First-principles data

Task: estimate the DFT-PBE result for L12 AuCu3(111) surface (8.7 Å film) (remark: doubtful).
Answer: electronic DOS in a window of about ±0.2 eV centered on the Fermi energy 0.212 states/eV per atom

Task: estimate the r²SCAN+D4 result for Au1 Bi2(111) surface [Fm-3m] (8.2 Å film).
Answer: electronic DOS in a window of about ±0.2 eV centered on the Fermi energy 0.425 states/eV per atom

Task: estimate the DFT (r2SCAN) result for thorium digermanide [Cmcm].
Answer: electronic DOS in a window of about ±0.2 eV centered on the Fermi energy 0.318 states/eV per atom

Q: What does DFT-PBE give for the (110) surface of Zr2CN [P4/mmm] (9.3 Å film)?
A: The electronic DOS in a window of about ±0.2 eV centered on the Fermi energy is 0.206 states/eV per atom.